r2SCAN+rVV10 run on PdSbO4 (Cmmm), (010) surface finished: WF = 6.56 eV
DFT (r2SCAN) run on orthorhombic Mn2Rh(130) surface (No. 63) finished: WF = 3.94 eV
DFT (r2SCAN) run on hexagonal Fe6Ge6Nb(10-11) surface (No. 191) finished: WF = 4.59 eV
DFT (r2SCAN) run on orthorhombic Al2Fe3Si4(150) surface (No. 63), spin-unpolarized finished: WF = 4.76 eV
DFT (r2SCAN) run on orthorhombic FePd5(131) surface (No. 65) finished: WF = 4.97 eV
DFT (r2SCAN) run on cubic CrFe3(221) surface (No. 221) finished: WF = 4.47 eV
DFT (r2SCAN) run on monoclinic In4Li2Nd3(110) surface (No. 12) finished: WF = 2.94 eV
DFT (r2SCAN) run on delta-AuSn(11-24) surface finished: WF = 4.67 eV
r2SCAN+rVV10 run on orthorhombic GeScSe3(010) surface (No. 36) finished: WF = 5.76 eV
DFT (r2SCAN) run on orthorhombic B4ThW(110) surface (No. 65) finished: WF = 3.89 eV
DFT (r2SCAN) run on orthorhombic CMoNb(110) surface (No. 43) finished: WF = 3.60 eV
DFT (r2SCAN) run on tetragonal MnTl3(111) surface (No. 136) finished: WF = 3.68 eV
DFT (r2SCAN) run on triclinic Al11Mn4(01-1) surface (No. 2) finished: WF = 4.36 eV
DFT (r2SCAN) run on ScHf4NbSi4 (P4/m), (100) surface finished: WF = 3.53 eV
DFT (r2SCAN) run on monoclinic Bi2Pd2Sr(013) surface (No. 11) finished: WF = 3.85 eV
DFT (r2SCAN) run on B2 ZnZr(310) surface finished: WF = 3.80 eV